Simulation summary

Task: estimate the a mean-field microkinetic model on rev-vdW-DF2 (worse than guessing on published processes) result for thermal NiSi$_{2}$ ALD on Si-terminated NiSi$_{2}$(111) with Ni(iPr2DAD)2 as the nickel source and SiH$_{2}$I$_{2}$ as the subsequent co-reactant (doses: 10 Pa for 2 s then 100 Pa for 10 s, with 5 s purges, iPr-dad: 1,4-diisopropyl-1,4-diazabutadiene) (remark: this model missed its lab check; growth from the precursor alone may be false; the model has no sink for the precursor's carbon, so any that stays limits growth; some by-products' volatility is assumed; unlimited, CVD-like growth from an endless supply of gas, with solid C favoured).
Answer: net per-cycle Ni growth at 400 °C 0.64 atoms/nm² and net per-cycle Si growth at 400 °C 1.3 atoms/nm²

Task: estimate the a mean-field microkinetic model on optB88-vdW//rev-vdW-DF2 (worse than guessing on published processes) result for the thermal ALD cycle NiCl$_{2}$ → purge → SiH$_{4}$ → purge → H$_{2}$ → purge for NiSi on the Ni/Si-terminated (111) surface of NiSi (doses: 10 Pa for 2 s then 100 Pa for 10 s then 100 Pa for 10 s, with 5 s purges) (remark: this model missed its lab check; growth from the precursor alone may be false; some by-products' volatility is assumed; self-limited growth, off the film's composition, with solid NiCl2 favoured; not yet steady).
Answer: net per-cycle Ni growth at 100 °C 0.17 atoms/nm² and net per-cycle Si growth at 100 °C 0.00 atoms/nm²

Task: estimate the a mean-field microkinetic model on optB88-vdW//rev-vdW-DF2 (worse than guessing on published processes) result for thermal ALD of Ni2Si on Ni-terminated δ-Ni2Si(100) (axes b < a < c) from Ni(tmeda)Cl2, then SiH3CH3 (doses: 10 Pa for 2 s then 100 Pa for 10 s, with 5 s purges, tmeda: tetramethylethylenediamine) (remark: this model missed its lab check; growth from the precursor alone may be false; the model has no sink for the precursor's carbon, so any that stays limits growth; some by-products' volatility is assumed; saturation is unsure, as dense layers rebuild the surface; unlimited, CVD-like growth from an endless supply of gas, off the film's composition, with solid C favoured; the amount may depend on the film's assumed reach).
Answer: net per-cycle Ni growth at 300 °C 41 atoms/nm², net per-cycle Si growth at 300 °C 82 atoms/nm², net per-cycle Ni growth at 400 °C 43 atoms/nm² and net per-cycle Si growth at 400 °C 87 atoms/nm²